First-principles data

| Formula | Space group | Case | Method | Remark | Result |
|---|---|---|---|---|---|
| AlNbO₄(010) slab | C2/c, monoclinic | 10.1 Å thin film | vdW-DF3-opt2 | - | calculated Eg (direct) 2.893 eV |
| TeSeO₄ | C222₁, orthorhombic | - | DFT (PBEsol) | doubtful | electron band mass 0.93 mₑ |
| BSe | Fmm2 | - | r2SCAN+D3(BJ) | doubtful | electron band mass 0.37 mₑ |
| Y₂CI₂ | P3̄m1, trigonal | isolated sheet, 1L | r2SCAN+rVV10 | - | valence band maximum below the vacuum level 5.3 eV |
| Cs₂AgAuBr₅Cl | Fmm2, orthorhombic | - | optB88-vdW | - | formation energy per atom -1.4 eV per atom |
| Y3ZnGa3Ge2 | P-62m | - | WC | doubtful: it includes the strain energy of another functional's geometry | formation energy per atom -0.7 eV per atom |
| In₃GaN₄ | P4̄m2, tetragonal | neutral indium vacancy (V_In) (site 2 of 2), cell size N_atoms = 32 | GAM | - | total spin magnetic moment of the cell 3 μB; highest spin magnetic moment among all atomic sites 0.508 μB |
| Ca₃Sn₂O₇ | Cmc2₁, orthorhombic | sulfur on the oxygen site (S_O) (next to 2 Ca and 2 Sn), 1 of 14 replaced | HSE06 hybrid DFT | - | calculated largest energy gap near the Fermi level 3.503 eV; calculated occupied-unoccupied gap 3.503 eV |
| ScInMnSe₃(110) slab | Cmcm, orthorhombic | 3.7 Å thin film | HSE06 hybrid DFT | not the ground state; doubtful: it includes the strain energy of another functional's geometry | E_surf 0.5 J/m^2 |
| BaFeSi3 | - | (100) film, about 8 Å thick (on the ordered crystal's own axes) | vdW-DF-cx | - | density of states within about 0.2 eV of the Fermi energy 0.811 states/eV per atom; spin polarization around the Fermi energy -28.63 %; highest spin magnetic moment among all atomic sites 2.130 μB |
| ZrVGe | I4/mmm, tetragonal | hafnium on the vanadium site (Hf_V), 1 of 10 replaced | vdW-DF2 | - | density of states within about 0.4 eV of the Fermi energy 0.663 states/eV per atom |
| WMoSeTe3 | - | neutral W vacancy in a sheet, 36-atom cell | DFT (PBEsol) | doubtful | vacuum work function 4.7 eV |
| MnN | I4/mmm, tetragonal | boron on the nitrogen site (B_N), 1 of 16 replaced | DFT (PBEsol) | - | density of states within about 0.4 eV of the Fermi energy 0.558 states/eV per atom; spin polarization around the Fermi energy -4.53 %; total spin magnetic moment of the cell 0.832 μB; highest spin magnetic moment among all atomic sites 2.793 μB |
| ScHf₄Zn₅ | P4/mmm, tetragonal | tungsten on the scandium site (W_Sc), 1 of 4 replaced | r2SCAN meta-GGA | - | unit-cell parameter a 3.266 Å; c 16.41 Å; ⟨d⟩ from the doped site to its 8 NNs 2.763 Å; volume change per atom -1.561 % |
| NbAlC(110) slab | P4/nmm, tetragonal | 6.6 Å thin film | HSE06 hybrid DFT | - | calculated band gap 0.0 eV |
| HgPtCl₆ | C2/m, monoclinic | - | r2SCAN meta-GGA | doubtful | electron band mass 2.06 mₑ |